1. CoNiCu4 (P3m1), (11-20) surface, 6.2 Å film: AM05 magnetic moment 0.39 μB/atom